{"compound": "amorphous InGaZnO4 of low density (5.53 g/cm³)", "system": "In atom (neighbours O at 2.06, 2.15, 2.15, 2.38 and 2.40 Å; nearest metal Ga at 3.01 Å; 1.93 Å from the defect) with the most spin in its sphere at an O vacancy (charge +1; the missing O was bonded to 2 In and 1 Ga; nearest metals Ga at 1.3 Å, In at 1.9 Å, In at 2.7 Å, Ga at 3.3 Å and Zn at 3.6 Å)", "method": "HSE06 on r2SCAN geometries", "remark": "a learned potential made the glass; this form is never the stable one in HSE06", "net s spin on the atom (in its PAW sphere) [electrons]": 0.073, "net p spin on the atom (in its PAW sphere) [electrons]": 0.061, "net d spin on the atom (in its PAW sphere) [electrons]": 0.015}